Relaxed structures from a DFT study of Mg on Al's site at the Al core of the 30° Shockley partial in AlP (F-43m)

They can include metastable forms and reference structures, such as a clean host or a free molecule. Learned potentials proposed many of the starting structures, and made any amorphous part.

The defect in the dipole's cell (Al287MgP288, charge -1), relaxed in r2SCAN:
576
Lattice="20.7067 -18.9869 0.9243 19.6401 18.9869 -0.847 0 0 15.4947" pbc="T T T"
P 12.066 9.084 -0.364
Al 27.738 9.879 -0.309
P 16.6 5.922 -0.199
P 23.321 5.914 -0.171
Al 18.844 6.704 -0.167
Al 25.559 6.692 -0.215
P 18.815 9.074 -0.181
P 25.518 9.067 -0.228
Al 14.321 9.866 -0.247
Al 21.055 9.858 -0.176
P 14.347 12.239 -0.224
Al 23.286 13.016 -0.173
Al 23.38 3.542 -0.117
Al 16.666 3.556 -0.134
P 21.054 12.23 -0.142
Al 16.595 13.03 -0.149
P 16.66 15.401 -0.063
P 23.308 15.389 -0.099
Al 14.693 0.403 0.037
Al 21.278 0.385 0.027
Al 18.908 16.207 -0.042
P 12.53 -0.444 0.126
Al 25.952 -2.752 0.219
Al 12.555 -2.821 0.272
P 28.297 -6.704 0.369
Al 10.358 -6.081 0.449
P 30.564 -3.471 0.362
Al 30.542 -5.861 0.458
P 10.395 -3.753 0.452
P 8.096 -6.75 0.567
Al 5.881 -2.793 0.683
Al 32.841 -2.724 0.792
P 5.933 -0.409 0.815
Al 3.775 0.43 0.922
P 39.813 -0.405 1.024
Al 37.589 0.396 1.087
P 33.014 -0.383 1.174
P 4.09 2.785 1.16
Al 6.364 3.555 1.224
P 6.421 5.926 1.325
Al 33.323 3.601 1.388
P 31.148 2.88 1.463
P 33.353 5.974 1.458
Al 8.681 6.69 1.499
P 9.253 -0.593 1.613
P 11.029 2.715 1.608
P 13.215 5.919 1.648
Al 28.896 6.769 1.615
P 28.861 9.135 1.604
Al 10.942 9.902 1.552
Al 13.269 3.548 1.721
P 26.68 5.918 1.709
Al 15.465 6.706 1.726
P 15.449 9.078 1.702
Al 24.408 9.851 1.719
P 24.397 12.224 1.748
P 17.793 2.759 1.824
P 24.492 2.757 1.817
Al 20.032 3.545 1.836
Al 26.73 3.533 1.785
P 19.966 5.915 1.777
Al 22.206 6.697 1.768
P 22.172 9.069 1.756
Al 17.695 9.864 1.754
P 17.709 12.236 1.789
Al 19.949 13.028 1.805
P 29.006 -0.415 1.86
Al 24.644 0.39 1.938
P 20.002 15.401 1.887
Al 22.237 16.205 1.865
P 15.719 -0.399 2.027
P 22.417 -0.409 1.965
Al 11.358 0.385 1.981
Al 17.942 0.394 1.98
P 18.096 -16.216 2.128
Al 20.324 -15.418 2.09
P 20.325 -3.561 2.102
Al 15.85 -2.769 2.132
Al 22.561 -2.774 2.106
P 20.393 -13.044 2.166
Al 22.631 -12.255 2.174
Al 15.931 -12.241 2.224
P 15.945 -9.869 2.248
P 22.656 -9.882 2.201
Al 18.173 -9.087 2.203
Al 24.9 -9.095 2.243
P 18.152 -6.716 2.187
P 24.893 -6.724 2.215
Al 20.385 -5.93 2.17
P 13.633 -3.571 2.23
P 27.096 -3.56 2.192
Al 29.338 -2.722 2.228
Al 31.072 0.664 2.162
Al 13.674 -5.945 2.269
Al 27.138 -5.925 2.283
Al 9.224 -2.899 2.304
P 29.409 -9.909 2.381
Al 11.467 -9.113 2.381
P 11.454 -6.745 2.408
P 31.668 -6.698 2.425
Al 6.982 -5.979 2.519
Al 33.93 -5.939 2.629
P 6.997 -3.612 2.569
Al 7.244 0.397 2.624
P 33.986 -3.574 2.713
Al 36.25 -2.778 2.805
P 2.751 -0.405 2.869
Al 0.537 0.404 2.924
P 36.468 -0.412 3
Al 34.24 0.367 3.099
P 7.545 2.719 3.145
P 34.385 2.757 3.317
Al 32.226 6.759 3.412
Al 9.825 3.464 3.481
Mg 30.056 3.649 3.546
P 9.82 5.858 3.463
P 29.999 6.117 3.533
P 12.066 9.081 3.512
Al 12.065 6.695 3.563
Al 25.566 6.701 3.648
P 25.528 9.077 3.644
Al 14.318 9.869 3.629
Al 27.756 9.88 3.566
P 27.761 2.708 3.708
P 14.404 2.754 3.696
Al 16.655 3.543 3.744
P 16.594 5.913 3.676
P 23.328 5.916 3.702
Al 18.84 6.7 3.708
P 18.817 9.072 3.692
Al 21.058 9.86 3.697
P 14.339 12.244 3.655
P 21.067 12.236 3.73
Al 16.587 13.031 3.727
Al 23.302 13.027 3.7
Al 27.924 0.369 3.821
P 21.158 2.756 3.78
Al 23.39 3.542 3.756
P 16.643 15.402 3.818
P 23.358 15.407 3.772
Al 18.889 16.205 3.835
P 19.083 -0.404 3.91
P 25.711 -0.439 3.903
Al 14.537 0.393 3.932
Al 21.302 0.388 3.892
P 21.438 -16.21 4.02
Al 23.681 -15.412 4.029
Al 19.204 -2.771 4.032
P 12.277 -0.409 4.047
Al 16.962 -15.429 4.078
P 17.038 -13.049 4.146
P 23.754 -13.041 4.114
Al 19.267 -12.257 4.11
P 19.288 -9.882 4.138
Al 21.524 -9.095 4.135
P 21.507 -6.725 4.115
Al 17.036 -5.929 4.127
Al 23.748 -5.943 4.139
P 16.98 -3.561 4.064
P 23.687 -3.579 4.064
Al 25.927 -2.783 4.098
Al 26.002 -12.254 4.177
P 26.036 -9.878 4.193
Al 14.834 -9.083 4.197
P 14.812 -6.716 4.189
P 28.299 -6.7 4.243
P 30.575 -3.462 4.229
Al 12.491 -2.776 4.151
P 12.619 -9.866 4.283
Al 28.287 -9.084 4.294
Al 10.306 -5.922 4.33
Al 30.545 -5.856 4.329
P 10.256 -3.51 4.342
P 8.092 -6.735 4.444
Al 5.957 -2.79 4.551
P 6.228 -0.413 4.641
Al 32.871 -2.752 4.654
Al 3.961 0.396 4.767
Al 31.13 0.656 4.767
P 39.75 -0.407 4.909
Al 37.531 0.398 4.976
P 4.123 2.766 5.024
P 33.201 -0.443 5.064
Al 6.384 3.544 5.081
P 6.43 5.919 5.187
Al 33.328 3.607 5.299
P 33.358 5.978 5.328
Al 8.686 6.69 5.366
Al 10.942 9.905 5.424
P 10.984 2.685 5.508
P 13.203 5.9 5.525
Al 28.889 6.776 5.467
P 28.858 9.141 5.504
P 31.186 2.835 5.577
Al 13.245 3.523 5.605
Al 26.706 3.536 5.606
P 19.968 5.914 5.649
P 26.674 5.922 5.578
Al 15.457 6.696 5.599
Al 22.207 6.695 5.638
P 15.446 9.07 5.574
P 22.171 9.067 5.63
Al 24.406 9.847 5.59
Al 17.693 9.86 5.626
P 24.392 12.218 5.626
P 29.173 -0.362 5.741
P 17.798 2.759 5.695
P 24.477 2.755 5.712
Al 20.036 3.544 5.708
P 17.711 12.233 5.658
Al 19.951 13.027 5.673
P 20.007 15.401 5.75
Al 22.243 16.209 5.722
P 15.736 -0.406 5.838
Al 17.954 0.393 5.823
Al 24.612 0.386 5.819
P 22.394 -0.414 5.852
P 18.085 -16.215 5.999
Al 20.315 -15.416 5.962
P 20.389 -13.042 6.04
Al 22.626 -12.247 6.049
Al 20.383 -5.933 6.048
P 20.321 -3.564 5.984
Al 15.851 -2.774 5.989
Al 22.555 -2.777 5.983
Al 15.936 -12.241 6.099
P 15.945 -9.868 6.129
P 22.657 -9.875 6.075
Al 18.173 -9.088 6.082
Al 24.902 -9.088 6.119
P 18.15 -6.716 6.068
P 24.899 -6.716 6.09
Al 13.678 -5.951 6.125
P 13.634 -3.58 6.063
P 27.116 -3.543 6.062
Al 29.362 -2.69 6.096
Al 11.235 0.375 6.066
Al 11.465 -9.118 6.215
P 11.456 -6.752 6.215
Al 27.147 -5.914 6.157
P 29.411 -9.909 6.252
P 31.666 -6.695 6.299
Al 6.977 -5.99 6.404
Al 9.196 -2.894 6.405
Al 33.925 -5.934 6.513
P 6.975 -3.627 6.483
P 33.972 -3.565 6.612
Al 36.236 -2.77 6.689
P 2.775 -0.398 6.671
Al 7.119 0.419 6.714
Al 0.555 0.404 6.751
P 36.427 -0.402 6.914
Al 34.201 0.425 7.025
P 7.507 2.755 7.041
P 9.206 -0.583 7.084
P 34.431 2.791 7.21
P 9.812 5.872 7.339
Al 32.226 6.745 7.276
Al 9.802 3.484 7.368
Al 30.018 3.618 7.405
P 29.993 5.992 7.391
Al 12.061 6.699 7.437
P 12.066 9.084 7.384
Al 27.738 9.879 7.446
P 16.6 5.922 7.549
Al 25.557 6.693 7.516
P 25.517 9.068 7.521
Al 14.321 9.867 7.501
P 14.347 12.24 7.525
Al 27.989 0.42 7.628
P 14.428 2.758 7.566
P 27.819 2.781 7.555
Al 23.377 3.541 7.639
Al 16.667 3.555 7.614
P 23.32 5.913 7.579
Al 18.844 6.703 7.58
P 18.816 9.073 7.566
Al 21.055 9.857 7.57
P 21.055 12.23 7.604
Al 16.595 13.031 7.597
Al 23.287 13.016 7.574
P 23.308 15.389 7.648
P 25.764 -0.397 7.749
P 21.147 2.752 7.663
P 16.66 15.402 7.683
Al 18.909 16.207 7.704
P 19.047 -0.403 7.793
Al 14.693 0.402 7.785
Al 21.277 0.384 7.775
P 21.444 -16.21 7.883
Al 23.689 -15.414 7.888
P 16.958 -3.559 7.941
P 23.706 -3.56 7.935
Al 19.188 -2.771 7.907
P 12.531 -0.444 7.874
Al 17.001 -15.417 7.965
P 17.049 -13.04 8.023
P 23.757 -13.042 7.978
Al 19.275 -12.25 7.986
Al 26.007 -12.263 8.044
P 19.296 -9.876 8.013
Al 21.531 -9.089 8.01
P 21.517 -6.717 7.99
Al 17.019 -5.932 8.002
Al 23.758 -5.929 8.012
Al 12.555 -2.821 8.02
Al 25.949 -2.756 7.962
P 26.037 -9.885 8.065
Al 14.812 -9.092 8.07
P 14.789 -6.718 8.066
P 28.296 -6.704 8.117
P 30.56 -3.469 8.106
P 12.58 -9.866 8.156
Al 28.286 -9.089 8.167
Al 10.358 -6.081 8.196
Al 30.542 -5.86 8.205
P 10.395 -3.753 8.201
P 8.096 -6.751 8.323
Al 5.881 -2.793 8.429
Al 32.831 -2.714 8.537
P 5.934 -0.409 8.562
Al 3.776 0.43 8.668
P 39.813 -0.405 8.771
Al 37.59 0.397 8.831
P 33.005 -0.36 8.919
P 4.093 2.785 8.906
Al 6.365 3.555 8.971
P 6.422 5.927 9.072
Al 33.315 3.609 9.154
P 33.35 5.976 9.199
Al 8.682 6.691 9.246
P 31.086 2.928 9.341
Al 28.886 6.756 9.338
Al 10.943 9.904 9.299
P 9.253 -0.592 9.36
P 11.029 2.716 9.355
P 13.215 5.919 9.395
P 15.449 9.077 9.449
P 28.865 9.121 9.363
Al 13.268 3.548 9.468
Al 26.735 3.548 9.507
P 19.964 5.915 9.525
P 26.672 5.925 9.454
Al 15.465 6.706 9.473
Al 22.203 6.699 9.514
P 22.169 9.071 9.504
Al 17.695 9.864 9.501
Al 24.404 9.852 9.464
P 17.709 12.237 9.535
P 24.395 12.225 9.496
P 29.001 -0.415 9.594
P 17.79 2.758 9.574
P 24.507 2.757 9.577
Al 20.027 3.545 9.587
Al 19.949 13.028 9.551
P 20.003 15.401 9.634
Al 22.238 16.205 9.611
P 22.422 -0.406 9.715
Al 11.358 0.386 9.728
Al 17.941 0.393 9.729
Al 24.65 0.389 9.682
Al 20.336 -15.416 9.839
P 15.718 -0.4 9.776
P 18.112 -16.217 9.88
P 20.397 -13.042 9.913
Al 22.634 -12.253 9.922
P 22.658 -9.88 9.949
P 18.151 -6.716 9.935
Al 20.385 -5.93 9.918
P 20.327 -3.56 9.85
P 27.096 -3.555 9.938
Al 15.849 -2.771 9.88
Al 22.563 -2.772 9.853
Al 31.062 0.649 9.916
Al 15.935 -12.242 9.97
P 15.941 -9.87 9.995
Al 18.171 -9.088 9.951
Al 24.901 -9.092 9.991
P 24.894 -6.72 9.963
Al 13.673 -5.948 10.016
Al 27.139 -5.922 10.031
P 13.632 -3.574 9.978
Al 29.338 -2.723 9.974
P 29.411 -9.908 10.129
Al 11.467 -9.116 10.122
Al 9.224 -2.899 10.052
P 11.453 -6.749 10.156
P 31.669 -6.694 10.172
Al 6.979 -5.976 10.268
P 6.996 -3.609 10.318
Al 33.929 -5.932 10.375
Al 7.244 0.398 10.371
P 33.983 -3.561 10.458
Al 36.251 -2.777 10.551
P 2.752 -0.406 10.615
P 36.469 -0.411 10.746
Al 0.539 0.404 10.67
Al 34.244 0.369 10.844
P 7.545 2.72 10.893
P 34.4 2.76 11.059
Al 9.825 3.465 11.228
P 9.82 5.859 11.211
Al 32.238 6.74 11.158
Al 30.031 3.691 11.289
P 29.987 6.042 11.278
Al 12.065 6.695 11.31
P 12.067 9.082 11.258
Al 27.751 9.881 11.313
P 14.401 2.753 11.444
P 27.851 2.764 11.44
P 16.593 5.913 11.423
P 23.325 5.918 11.449
Al 25.559 6.707 11.395
P 18.816 9.073 11.44
P 25.524 9.08 11.392
Al 14.318 9.871 11.374
Al 21.056 9.862 11.445
P 14.339 12.246 11.399
Al 23.301 13.028 11.448
P 21.16 2.756 11.529
Al 16.652 3.543 11.492
Al 23.39 3.546 11.505
Al 18.839 6.701 11.455
P 21.066 12.237 11.477
Al 16.588 13.031 11.473
P 23.357 15.408 11.519
Al 21.304 0.389 11.641
Al 27.97 0.378 11.569
P 16.645 15.402 11.564
Al 18.891 16.204 11.581
P 19.084 -0.404 11.658
P 25.742 -0.403 11.651
Al 14.536 0.392 11.679
P 21.447 -16.21 11.768
Al 16.979 -15.425 11.822
Al 23.687 -15.411 11.776
P 16.978 -3.565 11.812
P 23.7 -3.562 11.812
Al 19.204 -2.772 11.779
Al 25.943 -2.761 11.845
P 12.276 -0.41 11.794
P 17.042 -13.045 11.893
P 23.756 -13.039 11.861
Al 19.272 -12.254 11.857
Al 26.004 -12.252 11.924
P 19.29 -9.878 11.886
P 26.038 -9.875 11.94
Al 14.824 -9.097 11.945
Al 21.527 -9.09 11.882
P 14.805 -6.727 11.937
P 21.513 -6.718 11.863
Al 17.031 -5.935 11.874
Al 23.755 -5.931 11.887
Al 12.49 -2.777 11.899
P 12.6 -9.886 12.03
Al 28.288 -9.082 12.042
P 28.301 -6.696 11.991
P 30.575 -3.457 11.977
Al 10.305 -5.923 12.077
Al 30.547 -5.854 12.077
P 10.256 -3.512 12.089
P 8.092 -6.735 12.191
Al 5.955 -2.787 12.298
Al 32.869 -2.743 12.402
P 6.228 -0.411 12.389
Al 3.961 0.397 12.515
Al 31.129 0.646 12.507
P 39.753 -0.407 12.654
Al 37.536 0.398 12.722
P 33.201 -0.425 12.816
P 4.124 2.767 12.774
Al 6.385 3.544 12.829
P 6.431 5.92 12.934
Al 33.342 3.616 13.024
P 33.36 5.981 13.079
Al 8.686 6.691 13.113
P 31.132 2.906 13.177
Al 28.882 6.767 13.237
P 28.863 9.128 13.238
Al 10.943 9.905 13.172
P 10.983 2.685 13.255
P 13.203 5.901 13.273
P 26.669 5.929 13.326
Al 15.456 6.697 13.346
P 15.445 9.071 13.32
Al 24.403 9.848 13.34
P 17.796 2.759 13.441
P 24.5 2.759 13.446
Al 13.244 3.523 13.352
Al 26.727 3.553 13.37
P 19.966 5.915 13.396
Al 22.205 6.698 13.387
P 22.168 9.069 13.377
Al 17.692 9.861 13.374
P 17.71 12.233 13.405
P 24.39 12.219 13.373
Al 19.95 13.027 13.421
P 29.186 -0.351 13.504
Al 20.032 3.545 13.453
P 20.007 15.401 13.498
Al 22.242 16.21 13.47
P 15.736 -0.406 13.585
P 22.402 -0.408 13.599
Al 17.953 0.393 13.57
Al 24.623 0.391 13.571
P 18.095 -16.215 13.74
Al 20.323 -15.414 13.708
P 20.324 -3.561 13.731
Al 15.85 -2.775 13.736
Al 22.56 -2.773 13.732
P 20.392 -13.04 13.787
Al 15.942 -12.238 13.846
Al 22.629 -12.245 13.796
P 22.659 -9.872 13.821
Al 18.173 -9.086 13.828
P 18.15 -6.715 13.815
P 24.902 -6.71 13.837
Al 20.385 -5.93 13.795
P 13.634 -3.581 13.809
P 27.122 -3.533 13.811
Al 11.235 0.375 13.813
P 15.943 -9.867 13.876
Al 24.904 -9.084 13.866
Al 13.677 -5.954 13.873
Al 27.15 -5.907 13.904
Al 29.37 -2.689 13.851
P 29.412 -9.909 13.999
Al 11.467 -9.119 13.968
P 11.455 -6.754 13.961
P 31.667 -6.694 14.046
Al 6.974 -5.987 14.149
P 6.973 -3.624 14.229
Al 9.195 -2.893 14.152
Al 33.927 -5.934 14.257
P 33.975 -3.565 14.353
Al 36.24 -2.772 14.436
P 2.775 -0.398 14.419
Al 0.555 0.404 14.498
Al 7.118 0.42 14.462
P 36.435 -0.406 14.659
P 9.205 -0.583 14.831
Al 34.21 0.415 14.788
P 7.506 2.756 14.79
P 34.428 2.785 14.931
Al 32.229 6.746 15.038
Al 9.802 3.483 15.116
Al 30.025 3.621 15.121
P 9.812 5.872 15.087
P 29.995 5.994 15.145
Al 12.061 6.699 15.184
P 14.428 2.758 15.313
P 27.826 2.786 15.308
Al 27.996 0.425 15.396
P 21.149 2.753 15.401
P 19.048 -0.402 15.538
P 25.77 -0.393 15.501
P 21.443 -16.21 15.632
Al 23.688 -15.414 15.637
Al 16.999 -15.419 15.695
P 23.756 -13.042 15.726
Al 19.275 -12.251 15.733
P 21.518 -6.716 15.736
Al 17.02 -5.931 15.749
P 16.959 -3.558 15.687
P 23.709 -3.558 15.683
Al 19.189 -2.77 15.654
P 17.047 -13.041 15.77
Al 26.007 -12.264 15.791
P 19.296 -9.876 15.759
P 26.037 -9.885 15.811
Al 14.812 -9.091 15.821
Al 21.531 -9.088 15.757
P 14.789 -6.717 15.814
Al 23.759 -5.927 15.759
P 12.581 -9.865 15.906
Al 28.286 -9.089 15.914
